Calculated properties

tetragonal Cu14GeMn (P4/mmm, No. 123) by HSE06 → net magnetic moment μ 0.28 μB/atom
monoclinic PdPtTi10 (C2/m, No. 12) by EAM (force field) → incompressibility 129 GPa
tetragonal Co4Ge2LaSc3Si2 (I4mm, No. 107), biaxial ε_∥ = -2%, (001) plane by r2SCAN → cell volume per atom 16.7 Å^3/atom
orthorhombic InO7Ti2Y (Imma, No. 74) by HSE06 → enthalpy of formation -2.95 eV per atom